Computed values

| Formula | System | Method | Remark | gas permeation barrier, taken as the maximum insertion energy along the easiest path through the glass with respect to the free gas [eV] | Overall diffusion barrier along the optimal minimum-energy path (MEP) through the glass, referenced to the lowest-energy site [eV] |
|---|---|---|---|---|---|
| SiO2 with an amorphous structure | one CO molecule, one amorphous cell, at its Si7O7 ring bottleneck, nearest atom 2.09 Å from the center in the gas-free matrix, minimum penetrant–matrix distance C–O 2.57 Å | rev-vdW-DF2 on r2SCAN+rVV10 geometries | not checked against measurements; a learned potential made the glass | 0.83 | 1.08 |